First-principles data

With r²SCAN+rVV10, we obtain for triclinic F16TeW3 (P1) a density of 5.15 g/cm³, an energy above competing phases of 44 meV/atom and a cohesive energy of 4.74 eV/atom. With r²SCAN+rVV10, we obtain for rhombohedral sodium barium bismuth telluride NaBa7Bi3Te3 (R3) a density of 5.80 g/cm³ and a cohesive energy of 3.78 eV/atom. With DFT-r2SCAN, we obtain for cubic barium zinc tantalum oxide Ba2ZnTaO6 (Fm-3m) a density of 7.53 g/cm³, an energy above competing phases of 82 meV/atom, a cohesive energy of 5.78 eV/atom and a states at Fermi level of 0.49 per eV per atom. With DFT-r2SCAN, we obtain for orthorhombic barium lanthanum oxide BaLa2O4 (Cmcm) a density of 6.18 g/cm³, an energy above competing phases of 40 meV/atom and a cohesive energy of 6.42 eV/atom. Calculations on rhombohedral copper scandium hafnium nitride CuSc2Hf2N5 (R-3m) with DFT-r2SCAN yield a density of 7.86 g/cm³, an energy above competing phases of 26 meV/atom and a cohesive energy of 6.59 eV/atom. With DFT-r2SCAN, we obtain for monoclinic Ag2MgS4Se4Sn3 (C2/m) a density of 5.19 g/cm³, an energy above competing phases of 3 meV/atom and a cohesive energy of 3.37 eV/atom. Calculations on monoclinic potassium lanthanum indium telluride KLa4InTe4 (P2/m) with r²SCAN+rVV10 yield a density of 5.63 g/cm³, an energy above competing phases of 48 meV/atom, a cohesive energy of 4.58 eV/atom and a states at Fermi level of 0.24 per eV per atom. With DFT-r2SCAN, we obtain for tetragonal lanthanum magnesium tantalum oxide LaMg2TaO6 (P4_2/n) a density of 6.57 g/cm³, an energy above competing phases of 39 meV/atom and a cohesive energy of 6.49 eV/atom. With DFT-r2SCAN, we obtain for trigonal Cr3Nb2Ni7P11S2 (P3m1) a density of 5.62 g/cm³, an energy above competing phases of 95 meV/atom, a cohesive energy of 4.55 eV/atom and a states at Fermi level of 0.37 per eV per atom. Calculations on orthorhombic hafnium zirconium oxide Hf3ZrO6 (Cmm2) with DFT-r2SCAN yield a density of 10.86 g/cm³, an energy above competing phases of 99 meV/atom, a cohesive energy of 7.52 eV/atom and a states at Fermi level of 0.13 per eV per atom. Calculations on monoclinic AuO4Sb (P2/m) with r²SCAN+rVV10 yield a density of 7.97 g/cm³, an energy above competing phases of 46 meV/atom and a cohesive energy of 3.90 eV/atom. With DFT-r2SCAN, we obtain for rhombohedral potassium sodium tantalum oxide KNaTa2O6 (R3m) a density of 6.90 g/cm³, an energy above competing phases of 14 meV/atom and a cohesive energy of 6.39 eV/atom.